Calculations on cubic zirconium nitride with GGA-PBEsol yield an electronic density of states near the Fermi level (within about 0.2 eV) of 0.326 states/eV per atom.
Calculations on As1 Br3 Mg2 Pb1 in #123 with PBE+D3 yield an electronic density of states near the Fermi level (within about 0.2 eV) of 0.132 states/eV per atom.
Calculations on Al1 Cu1 in #123 (+1% isotropic strain within the (110) plane) with GGA-PBE yield an electronic density of states near the Fermi level (within about 0.2 eV) of 0.330 states/eV per atom, an average Fermi velocity of 9.798 10⁵ m/s, an elastic strain energy of 1.966 meV per atom and a half-trace of the in-plane stress tensor (compression negative) of 2.219 GPa.
With GGA-PBE, we obtain for silver in #225 ([110] axis strained by +3.6%, remaining dimensions unchanged) (remark: doubtful: the differences between the cells may be largely numerical noise or rounding) an electronic density of states near the Fermi level (within about 0.2 eV) of 0.284 states/eV per atom and an average Fermi velocity of 13.78 10⁵ m/s.
Calculations on Ba2 Ir1 O6 Ta1 in #123 (+1.5% isotropic strain within the (001) plane) with r²SCAN yield an electronic density of states near the Fermi level (within about 0.2 eV) of 0.155 states/eV per atom, an elastic strain energy of 7.193 meV per atom and a half-trace of the in-plane stress tensor (compression negative) of 5.788 GPa.
Calculations on C5 Hf1 Nb2 Ta2 in #8 (-0.8% isotropic strain within the (001) plane) with r²SCAN yield an electronic density of states near the Fermi level (within about 0.2 eV) of 0.291 states/eV per atom.
With GGA-PBE, we obtain for Ag2 Pr1 Si2 in #139 an electronic density of states near the Fermi level (within about 0.2 eV) of 1.347 states/eV per atom, a spin polarization near the Fermi level of 80.05 % and a largest local magnetic moment (spin contribution) of 2.029 μB.
Calculations on LuYNi2In in Amm2 (+2% biaxial strain in the (100) plane) with GGA-PBEsol yield an electronic density of states near the Fermi level (within about 0.2 eV) of 0.544 states/eV per atom, an elastic strain energy of 6.835 meV per atom and a half-trace of the in-plane stress tensor (compression negative) of 2.784 GPa.
Calculations on Ga1 Hf2 Rh1 in #47 with GGA-PBEsol yield an electronic density of states near the Fermi level (within about 0.2 eV) of 0.838 states/eV per atom and an average Fermi velocity of 3.891 10⁵ m/s.
Calculations on Pt2Ni2GeSi3 in Pm with revPBE yield an electronic density of states near the Fermi level (within about 0.2 eV) of 0.341 states/eV per atom.
With GGA-PBE, we obtain for B2 AuZn in #221 (under +4.5% shear between [001] and [110]) an electronic density of states near the Fermi level (within about 0.2 eV) of 0.242 states/eV per atom, an average Fermi velocity of 14.96 10⁵ m/s, an elastic strain energy of 4.998 meV per atom and a shear stress component of 2.171 GPa.
With GGA-PBEsol, we obtain for Al1 Bi2 Mn1 O6 in #38 (remark: doubtful) an electronic density of states near the Fermi level (within about 0.2 eV) of 0.101 states/eV per atom and a spin polarization near the Fermi level of 75.27 %.
Calculations on Pd1 Pt1 in #166 (keeping the FePd lattice) with r²SCAN yield an electronic density of states near the Fermi level (within about 0.2 eV) of 1.517 states/eV per atom and an average Fermi velocity of 4.042 10⁵ m/s.
Calculations on MgTl2C2 in P-3m1 with r²SCAN yield an electronic density of states near the Fermi level (within about 0.2 eV) of 0.364 states/eV per atom.
Calculations on Si4 Ti1 V1 in #38 with GGA-PBEsol yield an electronic density of states near the Fermi level (within about 0.2 eV) of 0.530 states/eV per atom.
With revPBE, we obtain for C1 N1 Nb1 Ta1 in #123 (-1.2% isotropic strain within the (100) plane) an electronic density of states near the Fermi level (within about 0.2 eV) of 0.399 states/eV per atom and an average Fermi velocity of 8.526 10⁵ m/s.